When complex of one Ni atom on an Si site and one Si vacancy in nickel disilicide [Fm-3m] is calculated with RPBE (remark: the same calculation in r2SCAN missed its lab check on diffusion in compounds), the diffusion energy barrier is 1.34 eV and the E_m relative to the lowest metastable minimum on the path is 1.16 eV.
When gaseous GeMe3(NHMe) (name: trimethyl(methylamino)germane) is calculated with B2GP-PLYP-D3(BJ)//ωB97X-D3(BJ) (remark: not checked against measurements), the IE_v is 8.35 eV and the first adiabatic ionization energy is 7.68 eV.
When the Al adatom on Al/Pt-terminated fluorite PtAl2(110) (ideal cut) is calculated with RPBE + transition-state theory with r²SCAN vibrations (remark: the same calculation in r2SCAN missed its lab check on pure metals' adatoms; this ideal face wouldn't be stable in equilibrium), the log10 of the defect diffusivity along [-110] in cm²/s at 300 °C is -8.5.
When the etch step (*Ge)2GeF2 + HF(g) → (*Ge)GeF3 + *GeH (HF breaking the Ge-Ge back bond; once the site has reacted with 1 F2) on Si0.5Ge0.5(100)(2×1) with one F per dimer atom (1.22 nm² cell) is calculated with ωB97M-V//r²SCAN+rVV10 (remark: r2SCAN+rVV10 missed its lab check on barriers; one random arrangement of the alloy), the barrier height measured from the adsorbed state is 2.12 eV, the transition-state energy relative to the separated reactants is 1.58 eV and the barrier height for the reverse reaction is 1.65 eV.
When the reaction Ti(CH3CH(CH3)O)N* → Ti(CH3CH(CH3)O)* + N* on N/Ti-terminated TiN(100) is calculated with rev-vdW-DF2 (remark: this method puts whole depositions too far uphill), the ΔE_r (each adsorbed species calculated separately) is 2.90 eV.
We ran DD-r²SCAN on the (V_C–V_Si) defect complex in 3C-silicon carbide [F-43m] (in its lowest form at each charge) (remark: not checked against measurements) and found that its relaxation volume at charge +1, Fermi level at the top of the valence band is 0.5 Å3, its relaxation volume in charge state +1 with the Fermi level at the conduction band minimum is 0.2 Å3, its min. slope of formation energy vs. (001) biaxial tensile strain across orientational variants of the defect, q = +1, E_F = VBM is -25 meV/%, its (dE_f/dε_∥)_max over orientations, (001) biaxial strain, tension positive, q = +1, E_F = E_VBM is -1 meV/%, its lowest slope of formation energy vs. tensile strain among defect orientations, uniaxial stress along [110], charge +1, Fermi level at the valence band maximum is -37 meV/% and its max. dE_f/dε over orientations (uniaxial stress ∥ [110], tensile ε > 0, q = +1, E_F = E_VBM) is 35 meV/%.
We ran transition-state theory on r²SCAN+rVV10 on the reaction SiH3CH3(g) → SiH2CH3* + H* (dissociative adsorption; SiH2CH3 goes to the Ga atom and H to the Ge atom) at the two atoms of one dimer (bare Ge and bare Ga) on clean Ge(001)-2×1 (2.56 nm² cell) (remark: this method missed its lab check on barriers; one fragment hasn't reached its own site) and found that its log10 of the number of barrier crossings per second per free site from the gas at 1 Torr, 300 °C is -0.7, its log10 of the number of barrier crossings per second per free site from the gas at 1 Torr, 400 °C is -0.3, its log10 of the number of barrier crossings per second per free site from the gas at 1 Torr, 500 °C is 0.0, its common logarithm of the rate constant in s⁻¹ for the adsorbed reactant to cross the barrier at 300 °C is 6.0, its common logarithm of the rate constant in s⁻¹ for the adsorbed reactant to cross the barrier at 400 °C is 6.9 and its common logarithm of the rate constant in s⁻¹ for the adsorbed reactant to cross the barrier at 500 °C is 7.6.
We ran HSE06 on r²SCAN geometries on an O vacancy (charge +1; the missing O was bonded to 1 In and 2 Ga; nearest metals Ga at 1.8 Å, Ga at 2.0 Å, In at 2.1 Å, Ga at 3.6 Å and Ga at 3.6 Å) in amorphous indium gallium oxide with an atomic In:Ga ratio of 1:5 (remark: not checked against measurements; a learned potential made the glass; this form is never the stable one in HSE06) and found that its standard deviation of the full EPR spectrum due to In, Ga and H hyperfine splittings is 92.8 mT, its square root of the second central moment of the full EPR spectrum due to In, Ga and H hyperfine interactions without the nucleus contributing most is 57.5 mT and its fractional spin participation ratio in a supercell of approximately 180 atoms is 0.037.